We ran TASK on a Si vacancy near the interface of HfO2/SiO2 on Si0.75Ge0.25(001) strained to Si (7.3 Å into the Si0.75Ge0.25 from interface 1, the upper (001) face of Si0.75Ge0.25 against SiO2, at a site bonded to 2 Ge + 2 Si) (remark: one site in one model; one charge is only metastable; not converged with the cell's size; a charge may be bound only by the small cell; an unsure charge correction; the same calculation in HSE06 missed its lab check) and found that its Fermi level position above the Si0.75Ge0.25 VBM where the stable charge state changes between 0 and -4 is -0.12 eV and its Fermi level position above the Si0.75Ge0.25 VBM where the stable charge state changes between -2 and -4 is -0.75 eV.
We ran HSE06 hybrid DFT on a Si dangling bond (backed by three O) near the interface of nitrided SiO2 on Si0.75Ge0.25(110) strained to Si (6.1 Å into the amorphous SiO2 from interface 1) (remark: one site in one model; one charge is only metastable; this method missed its lab check) and found that its Fermi level position above the Si0.75Ge0.25 VBM where the stable charge state changes between 0 and -1 is 1.84 eV.